DFT results

Al2SnO4 (#40) / PBEsol / formation energy from the elements -2.50 eV per atom
SnCuO2 (#99), 2D sheet, 1 ML / PBE+D3(BJ) / formation energy from the elements -0.70 eV per atom